Calculated properties

The reaction O-[C5H13O2Si]* + Hf(NMe2)4 → O-Hf(NMe2)3* + [C5H13O2Si]NMe2 (Hf(NMe2)4 = tetrakis(dimethylamido)hafnium) at a full inhibitor layer of trimethoxy(propyl)silane (bound by Si(nPr)(OMe)3 + H* → SiC5H13O2* + CH4O; 2.8 per nm²), less one molecule per cell, on amorphous SiO2 with 4.1 OH per nm² (1.45 nm² cell, gas at 10 Pa) was studied in transition-state theory on rev-vdW-DF2//r2SCAN+rVV10 (remark: not checked against measurements; an unconfirmed saddle; one patch of a glass that a learned potential made; the slab has a lower form; with estimated vibrations), where its log10 k<sub>fwd</sub> (k<sub>fwd</sub> in s⁻¹, adsorbed reactant) at 250 °C equals -10.5.
Within transition-state theory on optB88-vdW//r2SCAN+rVV10, the reaction O-H* + Mo(PhEt)2 → O-Mo(PhEt)(PhEt·H)* (Mo(PhEt)2 = bis(ethylbenzene)molybdenum) at a full inhibitor layer of acetylacetone (enol) (bound by Hacac + OH* → C5H7O2* + H2O; 3.6 per nm²), less one molecule per cell, on amorphous Al<sub>2</sub>O<sub>3</sub> with 7.2 OH per 100 Å² of surface (1.11 nm² supercell, gas pressure 10 Pa) (remark: not checked against measurements; a lower path may exist; an unconfirmed saddle; crowded by its periodic images; one patch of a glass that a learned potential made; the slab has a lower form; with estimated vibrations) is found to have a log10 k<sub>fwd</sub> (k<sub>fwd</sub> in s⁻¹, adsorbed reactant) at 250 °C of -16.0.